DFT results

Calculations on tetragonal ordered Ta<sub>0.5</sub>Nb<sub>0.5</sub>Mn [P4/mmm] (lattice parameters set to HfNbMn<sub>2</sub> values) with PBEsol+DMFT yield a largest paramagnetic-state d-shell local moment at long times of 0.134 μ_B, a highest instantaneous on-site magnetic moment of the d electrons of 1.827 μ_B and a quasiparticle mass renormalization of 1.243.